First-principles data

When HfNbSnC (P-3m1) is calculated with r²SCAN, the calculated bandgap is 0.00 eV.

When AlCuW (Fmmm) is calculated with optPBE-vdW, the calculated bandgap is 0.00 eV.

We ran PBEsol+DMFT on Pt5PdCo2 (I4/mmm) (ε_[001] = +1.2%, uniaxial) and found that its calculated bandgap is 0.00 eV.

When CoHfGe (P4/nmm) is calculated with AM05, the calculated bandgap is 0.00 eV.

When Mg2Na2PSb (P4mm) is calculated with TPSSh, the calculated bandgap is 1.48 eV.

We ran HSE on NiCo2FeN (P4/mmm) and found that its calculated bandgap is 0.00 eV.

We ran r2SCAN+D3(BJ)-ATM on TiZr2N (Immm) and found that its calculated bandgap is 0.00 eV.

When PbSnHf2O8 (C2) is calculated with rev-vdW-DF2, the calculated bandgap is 1.66 eV.

We ran HSE on Lu2O3 (R-3) and found that its calculated bandgap is 5.55 eV. When Lu2O3 (cubic, Ia-3) is measured, the band gap is 5.8 eV.

When Rh9NbTa2 (P-3m1) is calculated with GGA-PBEsol, the calculated bandgap is 0.00 eV.

We ran MS1 on Mg2Si2P3Sb (C2) (lattice fixed to that of Mg2Si2P3As) and found that its calculated bandgap is 1.32 eV.

We ran HSE on Li3YSc2S3Te3 (P31m) (+0.8% biaxial strain in the (10-10) plane) and found that its calculated bandgap is 1.98 eV.

When AlIn2Ga2N5 (R-3m) (lattice fixed to that of Sc2In2AlN5) is calculated with WC, the calculated bandgap is 0.45 eV.

We ran HSE on AgPdZn3 (C2/c) (P = 7.5 GPa) and found that its calculated bandgap is 0.00 eV.

We ran DFT-LDA on Al4C2SSe (I-4) and found that its calculated bandgap is 1.39 eV.

When Cd3MgSe3S (R3m) is calculated with LMBJ, the calculated bandgap is 2.49 eV.

When Ni5CuAl4 (P4/mmm) is calculated with HSEsol, the calculated bandgap is 0.00 eV.

When wurtzite AlSb ((0001) in-plane biaxial strain of -1.5%) is calculated with DFT-LDA, the calculated bandgap is 0.94 eV. Measurements on unstrained AlSb (F-43m) find a band gap of 1.65 eV (300 K).

We ran HSE on chalcopyrite InAgS2 (ε_[100] = +1%, uniaxial) and found that its calculated bandgap is 1.51 eV. When unstrained InAgS2 (chalcopyrite, I-42d) is measured, the band gap is 1.9 eV (298 K, low-temperature form).

When Y2O3 (P63/mmc) is calculated with HSE, the calculated bandgap is 4.96 eV. In the lab, Y2O3 (Ia-3) shows a band gap of 5.6 eV (approximate value).

We ran DFT-LDA on Bi2Sb2S2Te3Se (Cm) and found that its calculated bandgap is 0.33 eV.

When pyrite-type SiN2 (ε_[110] = +1%, uniaxial) is calculated with HSE, the calculated bandgap is 6.64 eV.

We ran AM05 on B2ClBr5 (Pm) and found that its calculated bandgap is 3.74 eV.

We ran HSE on SnC (P63mc) and found that its calculated bandgap is 1.70 eV.